DFT results

DFT (LDA) gives trigonal YGe₂SbTe₅ (P3m1, trigonal) a directional harmonic mean hole mass ⟨1/m_h*⟩⁻¹ of 0.114 m₀. DFT-PBE gives monoclinic LuTaO₄ (P2₁/c, monoclinic) (remark: doubtful) a directional harmonic mean hole mass ⟨1/m_h*⟩⁻¹ of 2.817 m₀. GLLB-SC predicts that CaSnCl4 (P4/nmm) (at 2 GPa) has a directional harmonic mean hole mass ⟨1/m_h*⟩⁻¹ of 1.730 m₀. DFT-PBE gives orthorhombic CaSrTi₂O₆ (Pmm2, orthorhombic) (biaxial ε_∥ = -1%, (001) plane) (remark: doubtful) a directional harmonic mean hole mass ⟨1/m_h*⟩⁻¹ of 1.384 m₀. DFT-PBEsol predicts that LiAlTe2 (I-42d) has a directional harmonic mean hole mass ⟨1/m_h*⟩⁻¹ of 0.395 m₀. DFT-r2SCAN gives orthorhombic BaSrZr₂O₆ (Amm2, orthorhombic) a directional harmonic mean hole mass ⟨1/m_h*⟩⁻¹ of 1.289 m₀. DFT-PBEsol predicts that triclinic SrFe₂P₄O₁₄ (P1̄, triclinic) ((001) in-plane biaxial strain of +3%, no out-of-plane cell relaxation) (remark: not the ground state) has a directional harmonic mean hole mass ⟨1/m_h*⟩⁻¹ of 1.678 m₀, a largest local spin magnetic moment μ_spin of 4.068 Bohr magnetons, a strain-induced change in total energy of 12.11 meV/atom and a mean in-plane stress σ_∥ (positive = tensile) of 5.486 GPa. DFT-PBEsol gives monoclinic Cd₆Se₅Te (Cm, monoclinic) ((100) in-plane biaxial strain of +1.6%, no out-of-plane cell relaxation) a directional harmonic mean hole mass ⟨1/m_h*⟩⁻¹ of 0.183 m₀. DFT (LDA) gives monoclinic Ga₂YBN₄ (Cm, monoclinic) a directional harmonic mean hole mass ⟨1/m_h*⟩⁻¹ of 1.402 m₀. GLLB-SC gives orthorhombic Cd₂ZnF₆ (Immm, orthorhombic) (remark: doubtful) a directional harmonic mean hole mass ⟨1/m_h*⟩⁻¹ of 3.293 m₀. DFT-r2SCAN gives monoclinic GeSi₅N₈ (Pm, monoclinic) (uniaxial strain ∥ [010]: -1%) a directional harmonic mean hole mass ⟨1/m_h*⟩⁻¹ of 1.124 m₀, a strain-induced change in total energy of 1.683 meV/atom and a uniaxial stress σ (positive in tension) of -4.971 GPa. DFT-PBEsol predicts that tetragonal SrSnO₃ (biaxial ε_∥ = +1.5%, (100) plane) (remark: doubtful) has a directional harmonic mean hole mass ⟨1/m_h*⟩⁻¹ of 1.697 m₀. DFT (LDA) gives monoclinic SiGe₅N₈ (Pm, monoclinic) (biaxial ε_∥ = +1.5%, (001) plane) (remark: doubtful) a directional harmonic mean hole mass ⟨1/m_h*⟩⁻¹ of 1.443 m₀ and a strain-induced change in total energy of 5.731 meV/atom. DFT-r2SCAN predicts that triclinic Ag₃VO₄ (P1̄, triclinic) (biaxial ε_∥ = +2%, (001) plane) has a directional harmonic mean hole mass ⟨1/m_h*⟩⁻¹ of 1.239 m₀, a strain-induced change in total energy of 1.699 meV/atom and a mean in-plane stress σ_∥ (positive = tensile) of 1.068 GPa. DFT-PBE gives MgZnH3F (Amm2) a directional harmonic mean hole mass ⟨1/m_h*⟩⁻¹ of 0.657 m₀. rSCAN gives orthorhombic Pb₂HfTiS₆ (Amm2, orthorhombic) a directional harmonic mean hole mass ⟨1/m_h*⟩⁻¹ of 0.626 m₀. In the lab, unstrained CdS (phase not stated) shows a hole mass of 0.8 m_e (weighted average). RPBE+D3 gives zinc-blende CdS (F-43m) (-1.5% biaxial strain in the (111) plane) a directional harmonic mean hole mass ⟨1/m_h*⟩⁻¹ of 0.333 m₀. DFT-PBEsol predicts that rhombohedral MgB₂ZrO₆ (R3̄, rhombohedral) has a directional harmonic mean hole mass ⟨1/m_h*⟩⁻¹ of 2.232 m₀, a Hill shear modulus of 77.34 GPa, a modulus of elasticity (Hill average) of 196.9 GPa, a C11 of 306.1 GPa and a C12 of 101.8 GPa. DFT-PBEsol predicts that Li12WMoN8 (P-4m2) has a directional harmonic mean hole mass ⟨1/m_h*⟩⁻¹ of 1.408 m₀. DFT (LDA) predicts that trigonal PbTi₂SiO₈ (P3m1, trigonal) (3 GPa) (remark: doubtful) has a directional harmonic mean hole mass ⟨1/m_h*⟩⁻¹ of 1.895 m₀. DFT-PBE predicts that monoclinic Sn₃GeO₈ (P2, monoclinic) (remark: doubtful) has a directional harmonic mean hole mass ⟨1/m_h*⟩⁻¹ of 0.669 m₀. DFT-PBE predicts that monoclinic SiWO₅ (Pm, monoclinic) (remark: doubtful) has a directional harmonic mean hole mass ⟨1/m_h*⟩⁻¹ of 3.541 m₀. RPBE predicts that ferroelectric LiNbO₃ (R3c, rhombohedral) has a directional harmonic mean hole mass ⟨1/m_h*⟩⁻¹ of 2.232 m₀. r2SCAN+rVV10 predicts that orthorhombic CdSn₂ZnO₄ (Imm2, orthorhombic) (1.5 GPa) has a directional harmonic mean hole mass ⟨1/m_h*⟩⁻¹ of 0.506 m₀.